{"formula": "the gas-phase dissociative electron attachment e⁻ + GaMe2Ph → GaMePh⁻ + CH3", "xc": "ωB97M-V//ωB97X-D3(BJ)", "remark": "not checked against measurements", "thermochemical threshold energy at 0 K [eV]": 2.01}
{"formula": "initially clean Cu(100) after adsorption of 3.9 O atoms per nm²", "case": "lateral cell area of 1.01 nm²", "xc": "r²SCAN+rVV10", "mean Bader charge (added O bonded to 4 Cu) [e]": -1.07, "mean O-Cu bond length (added O bonded to 4 Cu) [Å]": 1.960}
{"formula": "WC(11-20) twin GB (WC prototype)", "xc": "DFT-r2SCAN", "remark": "not checked against measurements", "work of separation [J/m²]": 5.26}
{"formula": "MoF on C-precovered Mo(110) (8.9 C/nm²)", "case": "simulation cell of 1.12 nm² in the surface plane", "xc": "RPBE//rev-vdW-DF2", "remark": "the same calculation in rev-vdW-DF2 missed its lab check on clean surfaces; the surface itself rearranges; the layer rearranges into a higher form than its reference, and a lower one may exist; the layer has a lower arrangement that the search missed; may include a further rebuilding of the surface", "formation energy (against Mo(s), HF(g) and H2(g)) [eV]": -1.51, "change in adsorption energy from the clean surface (positive if weaker) [eV]": -1.16}
{"formula": "clean m-HfO2(001)", "case": "surface O atom (bonded to 4 Hf; 2.0 Å below the surface's top heavy atom; one of 4 alike)", "xc": "r²SCAN+rVV10", "remark": "the surface is metastable, as it has a lower form", "shortest bond length O-Hf [Å]": 2.06, "longest bond length O-Hf [Å]": 2.42}
{"formula": "monoclinic β polymorph of Ga2O3 (C2/m) with Ga-site Al doping (site fraction 4.17%, dopant density 1.6×10²¹/cm³)", "case": "periodic array of neutral dopants, site beside 6 O, at the undoped r2SCAN lattice, site symmetry m", "xc": "DFT-r2SCAN", "remark": "not checked against measurements; another form is close in energy, and other methods may prefer it", "lattice strain along a if the cell were freed [%]": -0.204, "lattice strain along b if the cell were freed [%]": -0.226, "lattice strain normal to a and b if the cell were freed [%]": -0.145, "linear lattice strain per dopant density [Å³]": -1.21, "calculated change in the band gap from the dopants' lattice strain alone [eV]": 0.045}
{"formula": "the gas-phase dissociative electron attachment e⁻ + HfCpCl → HfCl⁻ + Cp", "xc": "B2GP-PLYP-D3(BJ)//ωB97X-D3(BJ)", "remark": "not checked against measurements; a ground state's spin is unsure", "thermochemical threshold energy at 0 K [eV]": 4.40}
{"formula": "bare C54-TiSi2(001)", "case": "surface Ti atom (bonded to 8 Si, and to C of the adsorbate; 0.1 Å above the adsorbate-free surface's top heavy atom) beside intact adsorbed MgCp2, coverage 0.64 per nm²", "xc": "r²SCAN+rVV10", "remark": "the thin slab distorts; the surface is metastable, as it has a lower form; partly dissociated, with a bond stretched by over 18%", "shortest bond length Ti-Si [Å]": 2.62, "longest bond length Ti-Si [Å]": 2.92, "bond length Ti-C (to the adsorbate) [Å]": 2.40}
{"formula": "Ru(CO)4⁻ formation from gaseous Ru(CO)4(N2) by electron-induced dipolar dissociation with loss of N2⁺", "xc": "PBE0-D3(BJ)//ωB97X-D3(BJ)", "remark": "not checked against measurements", "thermochemical threshold energy at 0 K [eV]": 14.17}
{"formula": "h-BN", "sg": "#194", "case": "chlorine atom occupying a nitrogen lattice site", "xc": "DD-RSH-CAM", "remark": "a charge may not be stable", "transition level above valence band (+2/+1) [eV]": 2.90, "transition level below conduction band (+2/+1) [eV]": 3.83, "transition level above valence band (+1/0) [eV]": 3.10, "transition level below conduction band (+1/0) [eV]": 3.63}
{"formula": "AlH2Cp adsorbed on Al/Ni-terminated NiAl(110)", "xc": "optB88-vdW//rev-vdW-DF2", "remark": "the same calculation in rev-vdW-DF2 missed its lab check on binding energies; some starts fell apart, so it may be short-lived", "harmonic free energy of adsorption at 10 Pa (200 °C) [eV]": -0.67, "harmonic free energy of adsorption at 10 Pa (300 °C) [eV]": -0.41, "harmonic free energy of adsorption at 10 Pa (400 °C) [eV]": -0.16}
{"formula": "the gas-phase reaction CF2 → CF + F", "xc": "ωB97M-V//PBE0-D3(BJ)", "bond dissociation enthalpy at 298 K [kJ/mol]": 522.0, "Gibbs energy of reaction at 298 K and 1 bar [kJ/mol]": 483, "Gibbs energy of reaction at 500 K and 1 bar [kJ/mol]": 456, "Gibbs energy of reaction at 700 K and 1 bar [kJ/mol]": 428}
{"formula": "tetragonal (P42/nmc) Hf0.5Zr0.5O2 with La on 6.25% of the cation sites, Ge on 3.12% of the cation sites and compensating vacancies on 1.56% of the O sites", "case": "stress-free, one quasi-random Zr15Hf14La2GeO63 cell", "xc": "HSE06 on r²SCAN+rVV10 geometries", "remark": "not checked against measurements", "calculated band gap (counting any defect levels) [eV]": 5.81}
{"formula": "trisilylamine adsorbed on bare NiSi(010), in the setting Pnma, whose b is the shortest axis", "case": "non-dissociative adsorption, θ = 0.89 nm⁻²", "xc": "r²SCAN+rVV10", "remark": "not checked against measurements; partly dissociated, with a bond stretched by over 18%; the thin slab distorts; the surface is metastable, as it has a lower form; at best metastable, as a reacted form is lower in r2SCAN+rVV10", "adsorption energy (negative if bound) [eV]": -2.01}
{"formula": "SiO2(101) surface in the α-cristobalite phase with a silanol number of 4.9 OH/nm² (single silanols)", "case": "etch step (*O)3Si(SH) + HF(g) + H2O(g) → (*O)2SiF(SH) + *OH + H2O(g) (HF breaking the Si-O back bond, with H2O as the proton's relay), periodic slab with a lateral area of 1.63 nm²", "xc": "HSE06-D3(BJ)//r²SCAN+rVV10", "remark": "not checked against measurements", "co-adsorption energy of both molecules before reaction (negative if bound) [eV]": -1.32, "reaction energy (from the separated reactants to the separated products) [eV]": 0.51, "reaction energy (from the separated reactants to the separated products, at the best site found) [eV]": -0.33, "reaction energy (from the separated reactants to the adsorbed products, before desorption) [eV]": 0.01}
{"formula": "AlI* → Al* + I* on Al-terminated Al3Ta(110)", "xc": "RPBE//rev-vdW-DF2", "remark": "the saddle has no imaginary mode on a rigid slab", "energy of the transition state relative to the gas-phase reactant [eV]": -1.14}
{"formula": "gaseous Te(NH2)⁻", "case": "singlet, anion of: amidotellurium", "xc": "ωB97X-D3(BJ)", "harmonic wavenumber (mode 1 of 6 in ascending order) [cm-1]": 518, "harmonic wavenumber (mode 2 of 6 in ascending order) [cm-1]": 819, "harmonic wavenumber (mode 3 of 6 in ascending order) [cm-1]": 926, "harmonic wavenumber (mode 4 of 6 in ascending order) [cm-1]": 1581, "harmonic wavenumber (mode 5 of 6 in ascending order) [cm-1]": 3500, "harmonic wavenumber (mode 6 of 6 in ascending order) [cm-1]": 3583}
{"formula": "gaseous Mo(iPrCp)H", "case": "name: hydrido(isopropylcyclopentadienyl)molybdenum", "xc": "ωB97M-V//ωB97X-D3(BJ)", "remark": "the singlet is spin-contaminated, so the true gap is probably about twice this; a ground state's spin is unsure", "electronic energy of the singlet relative to the triplet [eV]": 0.21}
{"formula": "S at a (10-11)[1-210] STGB in hcp Ru", "case": "number of solute atoms per unit GB area = 1.52 nm⁻²", "xc": "DFT-PBEsol", "remark": "the same calculation in r2SCAN missed its lab check", "segregation energy from its most stable site in bulk Ru (negative if bound) (most stable site) [eV]": -1.11}
{"formula": "Kr + La system (two neutral atoms in free space)", "case": "unrestricted formalism, lowest electronic state obtained", "xc": "scalar-relativistic LDA", "remark": "unlike r2SCAN's", "net number of unpaired spins (1.2 Å apart)": 1, "net number of unpaired spins (1.6 Å apart)": 1, "net number of unpaired spins (3 Å apart)": 1, "net number of unpaired spins (3.25 Å apart)": 1, "net number of unpaired spins (3.5 Å apart)": 1}
{"formula": "gas-phase electron-impact dissociative ionization TeO2F2 + e⁻ → F⁺ + TeO2F + 2e⁻", "xc": "PBE0-D3(BJ)//ωB97X-D3(BJ)", "remark": "not checked against measurements", "thermochemical threshold energy at 0 K [eV]": 20.67}
{"formula": "F⁻ + SnCl3⁺ ion-pair channel of gas-phase SnFCl3 under electron impact", "xc": "r²SCAN-D4//ωB97X-D3(BJ)", "remark": "not checked against measurements", "thermochemical threshold energy at 0 K [eV]": 10.02}
{"formula": "splitting of adsorbed SiHN(CH3)2 into adsorbed SiN(CH3)2 and one hydrogen adatom on the silicon-terminated (210) face of HfSi (axis lengths b < c < a)", "xc": "harmonic transition-state theory on r²SCAN+rVV10//rev-vdW-DF2", "remark": "the same calculation in rev-vdW-DF2 missed its lab check on barriers", "log10 of the forward rate constant in s⁻¹ (200 °C)": 6.6, "log10 of the forward rate constant in s⁻¹ (300 °C)": 7.8, "log10 of the forward rate constant in s⁻¹ (400 °C)": 8.6, "log10 of the backward rate constant in s⁻¹ (300 °C, per site at unit coverages)": 10.2}
{"formula": "W on In's site with added H near the interface of amorphous HfO2 on amorphous In3GaZn2O8", "case": "6.6 Å into the amorphous In3GaZn2O8 from interface 1", "xc": "HISS", "remark": "one site in one model; the glass itself may hold the carrier; the same calculation in HSE06 missed its lab check", "transition level above valence band of amorphous In3GaZn2O8 (+4/+3) [eV]": 2.62}